With r²SCAN+D3(BJ), we obtain for C8H6O4 (P-1) (at 1 GPa) (remark: without LO-TO splitting) a maximum zone-center phonon frequency (no LO-TO splitting) of 3261 cm-1. With DFT (PBEsol), we obtain for Zr2CdC (P63/mmc) (remark: without LO-TO splitting) a maximum zone-center phonon frequency (no LO-TO splitting) of 581 cm-1.